Simulation summary

ordered Ge₀.₅Si₂Sn₀.₅C₂ (P3m1), point defect N_{C} (site 1 of 4), 1 in 12
functional: DFT (PBE)
mean density of states in a window of roughly ±0.4 eV centred on E_F: 0.190 states/eV per atom

Ta₂NbCN₂ (Amm2)
functional: PET-MAD-S 1.6 (machine-learned potential)
bulk modulus B_0: 271 GPa

Sr3P4 (Fdd2), (010) surface, 8.6 Å film
functional: DFT (PBEsol)
ionisation energy: 3.22 eV

TiIrSi₂ (P2₁/m), (001) surface plane, 6.0 Å film
functional: r2SCAN meta-GGA
mean density of states in a window of roughly ±0.2 eV centred on E_F: 0.770 states/eV per atom

YB₆ (Pm-3m), (111) surface plane, 7.0 Å film
functional: DFT-LDA
surface energy σ: 1.70 J/m^2

GaAlAs2 (P3m1), Cd substituting for Ga (site 3 of 3), 1 in 9
functional: DFT (PBE)
remark: doubtful: it includes the strain energy of another functional's geometry
substitution energy E_sub: 1.11 eV

NiAs-type PtSn, (10-10) surface plane, 14.3 Å film
functional: optB88-vdW
mean density of states in a window of roughly ±0.2 eV centred on E_F: 0.446 states/eV per atom

Sn2AsBr (Pmn21), sheet, 2 layers
functional: r2SCAN+rVV10
ionisation energy: 5.26 eV